First-principles data

## Ba4CoTi2O10 (Cmce)
r²SCAN+U results
average Bader volume per Ba atom: 23.0 Å^3
average Bader volume per Co atom: 6.7 Å^3
average Bader volume per Ti atom: 6.8 Å^3
average Bader volume per O atom: 13.5 Å^3

## LiFeWO₄Cl (P2₁/m)
r²SCAN+U results
effective mass of holes in the c direction: 3.5 m₀

## Pr₆N₃S₄Cl (Pnma)
r²SCAN results
conduction-band density-of-states effective mass: 1.5 m₀
electron effective density of states (Nc) at room temperature: 4.6e+19 cm^-3
CB1–CB2 separation: 0.00 eV
hole effective mass: 6.5 m₀
valence-band density-of-states effective mass: 8.4 m₀
300 K effective density of valence-band states NV: 6.1e+20 cm^-3

## Ni₈Al₂As (Immm)
r²SCAN results
per-atom electron population of the occupied As(4p) states: 3.8
DOS-weighted average of E − EF over occupied As 4p states: -5.47 eV

## Pt₂HfAl (P6₃/mmc)
r²SCAN results
incompressibility: 200 GPa

## Rb₂Co₂PdS₄ (C2/m)
r²SCAN results
m* of holes at 3° from the c-axis: 5.7 m₀
mh* (3° from a*): 43 m₀

## K₃Er₂SbTe₆ (C2/m)
r²SCAN+rVV10 shifted to the HSE06 gap results
remark: 4f levels left out
calculated absorption onset energy minus bandgap: 0.11 eV
direct absorption onset at α = 10 μm⁻¹: 2.62 eV
α_direct at λ = 589 nm: 0.00 per μm
maximum theoretical PV efficiency for a 0.5-micrometer-thick absorber (direct absorption only): 10.0 %

## LaMo(PO4)2 (P-3m1)
r²SCAN+U results
volumetric mass density: 4.35 g/cm3

## Y₃MgAl₂ (P4/mmm)
r²SCAN results
width of the hyperbolic region: 0.00 eV
average imaginary part of the interband relative permittivity (800–2500 nm): 25

## BaIr₄Se₈ (C2/m)
r²SCAN results
calculated minimum vertical gap between the valence and conduction bands: 1.14 eV
calculated electronic band gap Eg with SOC included: 0.99 eV

## ZrTi2AuN (P4/mmm)
r²SCAN results
ρλ along the worst axis: 34.5 ×10⁻¹⁶ Ω m²

## SrN (strontium mononitride) (C2/m)
r²SCAN results
G-modulus: 28.5 GPa
Young's modulus: 70.0 GPa
Poisson's ratio (μ): 0.23
volumetric mass density: 3.95 g/cm3
bulk modulus under hydrostatic loading: 40.6 GPa
elastic anisotropy (universal index): 0.64